DFT results

Crystal	Space group	Method	Result
tetragonal HfZrIn	P4/nmm, No. 129	PET-OMat-S (machine-learned potential)	volume per atom 23.4 Å³/atom
orthorhombic Zn₃ScS₄	Cmmm, No. 65	r²SCAN+rVV10	electronic DOS in a window of about ±0.2 eV centered on the Fermi energy 0.332 states/eV per atom